{"compound": "Cu2O(100) surface bearing 5.6 bridging OH groups per nm², representing the native oxide of copper", "system": "H2O adsorbed on a full inhibitor layer of butylphosphonic acid (bound by BuPO3H2 + OH* → PC4H10O3* + H2O; 5.6 per nm²), lateral cell area: 1.43 nm²", "method": "optB88-vdW//r2SCAN+rVV10", "remark": "r2SCAN+rVV10 missed its lab check on layers' densities and losses", "energy of molecular adsorption, with negative values meaning bound [eV]": -0.16}
{"compound": "the gas-phase dissociative electron attachment e⁻ + AlMe2(CH2tBu) → AlMe(CH2tBu)⁻ + CH3", "method": "r2SCAN-D4//ωB97X-D3(BJ)", "remark": "not checked against measurements", "minimum energy thermochemically required for the reaction at 0 K [eV]": 2.40}
{"compound": "reaction TiCpCl3* → TiCl3* + (Cp)* on Al-terminated γ-TiAl(110)", "method": "harmonic transition-state theory on RPBE//rev-vdW-DF2", "remark": "may include the slab's own magnetism; DFT didn't follow the whole path; the saddle is mainly another motion than the bond's breaking", "decadic logarithm of the forward rate coefficient in s⁻¹ at 200 °C": -4.6, "decadic logarithm of the forward rate coefficient in s⁻¹ at 300 °C": -1.7, "decadic logarithm of the forward rate coefficient in s⁻¹ at 400 °C": 0.4, "log10 of the reverse rate coefficient in s⁻¹ per surface site at 300 °C, for unit coverages of the reacting species": -1.3, "common logarithm of the reaction probability per molecule striking the surface from the gas at 300 °C": -17.0}
{"compound": "free pair of neutral lanthanum and tungsten atoms", "system": "in the lowest electronic state located", "method": "scalar-relativistic r2SCAN", "highest occupied orbital eigenvalue εH at 1.5 Å [eV]": -3.56, "highest occupied orbital eigenvalue εH at 1.6 Å [eV]": -3.05, "highest occupied orbital eigenvalue εH at 1.8 Å [eV]": -2.87, "highest occupied orbital eigenvalue εH at 2 Å [eV]": -3.45, "highest occupied orbital eigenvalue εH at 2.2 Å [eV]": -3.52}